Simulation summary

monoclinic ZrO2 [P21/c], C on O's site next to Cl on O's site, charge -2, spin 1/2, on the O site with 4 Zr at a mean 2.21 Å and the O site with 3 Zr at a mean 2.09 Å, about C1 symmetry, nucleus: Zr with 7 O at 2.06 to 2.29 Å, 5.55 Å from the atom with the most spin
functional: PBEsol on HSE06 geometries
remark: not checked against measurements
e²qQ/h (⁹¹Zr): -24.9 MHz